According to PET-OMat-S (machine-learned potential), monoclinic ordered PtGe₀.₅Si₀.₅(010) in P2₁/m (3.7 Å film) has an E_surf of 0.8 J/m². According to DFT (r2SCAN), the (110) surface of HfTiSi2 in P21/m (9.0 Å film) (remark: doubtful: it includes the strain energy of another functional's geometry) has an E_surf of 2.2 J/m². At the DFT-PBE level, hexagonal ordered Hf₀.₅Zr₀.₅N(11-20) in P-6m2 (7.9 Å film) (remark: doubtful: it includes the strain energy of another functional's geometry) shows an E_surf of 2.6 J/m². At the DFT (r2SCAN) level, trigonal MoSnSi(0001) in P3₂12 (9.3 Å film) shows an E_surf of 1.3 J/m². According to RPBE, the (110) surface of rock-salt SrTe in Fm-3m (4.8 Å film) (remark: doubtful: it includes the strain energy of another functional's geometry) has an E_surf of 0.4 J/m². According to PET-OMat-S (machine-learned potential), hexagonal ZrMoN₂(11-20) in P-6m2 (6.0 Å film) has an E_surf of 1.2 J/m². According to DFT-PBEsol, a (0001) slab of quartz (SiO₂) in P3₁21 (11.0 Å film) (remark: doubtful: it includes the strain energy of another functional's geometry) has an E_surf of 2.3 J/m². In the lab, SiO2 (quartz, P3121) shows a mean surface energy of 0.78 J/m² (powder). At the DFT (r2SCAN) level, tetragonal ordered CdS₀.₆Se₀.₄(100) in I-4m2 (4.2 Å film) shows an E_surf of 0.4 J/m².